Measurements on YSe (rock-salt, Fm-3m) at ambient pressure find a = 5.71 Å. When rock-salt YSe (at 1.5 GPa) is calculated with DFT-r2SCAN, the cell length a is 5.727 Å, the mass density is 5.937 g/cm³, the average nearest-neighbour interatomic distance is 2.863 Å, the shortest center-to-vertex distance in the Se coordination polyhedron is 2.863 Å, the first-shell Se bond distance (max.) is 2.863 Å and the change in cell volume is -1.694 %.
We ran DFT-r2SCAN on a 2D sheet of ScGeBiTe4 (+1% biaxial strain in its plane) and found that its hole conductivity effective mass (directional harmonic mean) is 0.505 mₑ, its strain energy is 1.371 meV per atom and its mean normal membrane stress (tension positive) is 1.091 N/m.
We ran r2SCAN+D3(BJ) on Sc4ZrCd5 in P4/mmm (on the lattice of Sc4ZrZn5) and found that its computed E_gap is 0.00 eV.
When MgZrNi4 intermetallic in F-43m, cubic is calculated with BEEF-vdW, the density of states within about 0.2 eV of the Fermi energy is 0.650 states/eV per atom, the isotropic shear modulus μ (Hill approximation) is 68.17 GPa, the Young's modulus (Voigt–Reuss–Hill average) is 176.8 GPa, the C11 is 213.3 GPa, the C12 is 110.2 GPa and the C44 is 82.22 GPa.
When Ba4AsTe2Br in I4/mmm is calculated with WC, the ΔHf is -1.70 eV per atom.
When Zr2Cu intermetallic in I4/mmm, tetragonal is calculated with DFT (LDA), the density of states within about 0.2 eV of the Fermi energy is 0.644 states/eV per atom and the mean magnitude of the group velocity on the Fermi surface is 3.911 10⁵ m/s.
We ran DFT (LDA) on Sc2GeTe in P63/mmc, hexagonal and found that its density of states within about 0.4 eV of the Fermi energy is 0.293 states/eV per atom.
When Tl2SbBi in P-4m2 is calculated with PET-OMAD-S (machine-learned potential), the lowest zone-center optical phonon frequency (negative if imaginary) is 18.29 cm^-1.
When the magnesium phosphide Mg7P3 in P63mc, hexagonal is calculated with DFT-r2SCAN, the density of states within about 0.4 eV of the Fermi energy is 0.294 states/eV per atom.
We ran PBEsol+DMFT on the calcium ruthenium lead oxide CaRuPb2O6 in R-3, rhombohedral (+4.5% uniaxial strain along [1-100], other dimensions held) and found that its maximum long-time d-shell magnetic moment in the paramagnetic phase is 1.335 μ_B and its largest instantaneous d-electron local moment is 2.076 μ_B.
We ran PET-OMat-S (machine-learned potential) on CaPb3 in Pm-3m (-1% biaxial strain in the (001) plane) (remark: without LO-TO splitting) and found that its highest phonon wavenumber at q = 0 (without LO–TO splitting) is 144 cm^-1.
When the magnesium cadmium mercury selenide MgCdHg2Se4 in R3m, rhombohedral (R3m order with 10% unlike pairs) is calculated with DFT-r2SCAN, the E_rel (reference: R3m ordering, 20% unlike pairs) is -0.933 meV per atom.
We ran BEEF-vdW on SrPd4O8 in R-3m (-3% biaxial strain in the (0001) plane) and found that its strain energy is 16.66 meV per atom and its mean in-plane stress (negative in compression) is -5.761 GPa.
We ran DFT-PBEsol on Ta8NiC4S8 in R-3m, rhombohedral (+1% biaxial strain in the (0001) plane, other dimensions held) and found that its average nearest-neighbour interatomic distance is 2.295 Å, its shortest center-to-vertex distance in the S coordination polyhedron is 2.370 Å and its first-shell S bond distance (max.) is 2.519 Å.
As measured, Zn3P2 (P42/nmc) at ambient pressure has a density of 4.55 g/cm³ (288 to 298 K). As measured, Zn3P2 (Zn3P2 type, P42/nmc) at ambient pressure has a = 8.11, c = 11.47 Å. When alpha-Zn3P2 in P42/nmc, tetragonal (at 20 GPa) is calculated with DFT-r2SCAN, the cell length a is 7.584 Å, the cell parameter along the c axis is 10.61 Å, the mass density is 5.618 g/cm³, the average nearest-neighbour interatomic distance is 2.244 Å, the shortest center-to-vertex distance in the Zn coordination polyhedron is 2.240 Å and the first-shell Zn bond distance (max.) is 2.418 Å.
When MnRu2Li intermetallic in R-3m, rhombohedral (at 9 GPa) is calculated with DFT-PBEsol, the atomic volume is 11.4 Å³/atom.
When Ir3Au intermetallic in R-3m, rhombohedral is calculated with PET-OMat-S (machine-learned potential), the atomic volume is 15.3 Å³/atom.
We ran PBEsol+SOC on PuRu intermetallic in Pm-3m, cubic (+0.8% uniaxial strain along [110]) (remark: doubtful) and found that its net magnetization is 1.92 μB per atom.
When Ga8Te5Se3 in Pm (Pm order with 53% unlike pairs) is calculated with DFT (LDA) (remark: doubtful: it includes the strain energy of another functional's geometry), the ΔHf is -0.38 eV per atom.
We ran r2SCAN+D3(BJ) on the mercury iodide HgI in I4/mmm, tetragonal (-2% biaxial strain in the (001) plane) and found that its strain energy is 2.788 meV per atom and its mean in-plane stress (negative in compression) is -0.634 GPa.
We ran DFT-PBEsol on Ag2ZnSnSTe3 in Cm (-2% biaxial strain in the (001) plane) and found that its cell length a is 8.283 Å, its lattice parameter b is 8.497 Å, its cell parameter along the c axis is 7.633 Å, its mass density is 5.979 g/cm³, its average nearest-neighbour interatomic distance is 2.503 Å and its shortest center-to-vertex distance in the Zn coordination polyhedron is 2.338 Å.
We ran DFT-r2SCAN on Cu2Zn3Ga3 intermetallic in R32, rhombohedral and found that its atomic volume is 14.3 Å³/atom.
When AlWTiHf2N5 in Imm2, orthorhombic is calculated with PET-OMat-S (machine-learned potential), the atomic volume is 10.4 Å³/atom.
When Mn4FeNi3 intermetallic in Pmmm, orthorhombic (-1% uniaxial strain along [010]) is calculated with DFT-PBEsol, the computed E_gap is 0.00 eV.